Simulation summary

Q: What does r²SCAN give for Al₃FeY₃Si₂ (space group P-62m)?
A: The volume per atom is 19.1 Å³ per atom.